DFT results

| formula | space group | case | method | result |
|---|---|---|---|---|
| cubic cesium hafnium chloride (Cs2HfCl6) | Fm-3m, No. 225 | - | DFT-PBE | mean atomic volume 34.6 A^3/atom |
| B3 aluminum phosphide | - | (110)-oriented surface, 11.6-Å-thick slab | DFT-PBEsol | electron affinity χ 4.59 eV |